Simulation summary

Calculations on Pt_6 on single-layer MoSe2 (lowest-energy 3D or upright configuration) with r2SCAN+rVV10 yield a shortest Pt-Pt bond length in the cluster of 2.49 Å, a d_min to surface Se of 2.31 Å, a net Bader charge of the cluster of -0.29 e, a ms of the cluster (Hirshfeld, net) of 1.8 μB and a cluster/support interaction energy with the isolated cluster kept at its adsorbed geometry (positive for attraction) of 5.40 eV. Calculations on a 3-atom Pt cluster on W(110), with half a layer of O in threefold hollows (2×1) (lowest flat-lying form) with r2SCAN+rVV10 yield a shortest Pt-Pt bond length in the cluster of 2.73 Å, a d_min to surface W of 2.59 Å, a net Bader charge of the cluster of -1.54 e, a ms of the cluster (Hirshfeld, net) of 0.0 μB and a cluster/support interaction energy with the isolated cluster kept at its adsorbed geometry (positive for attraction) of 13.15 eV.